| formula | space group | method | bulk modulus [GPa] |
|---|---|---|---|
| orthorhombic Al2SrO4 | #62 | rigid-ion Morse (force field) | 140 |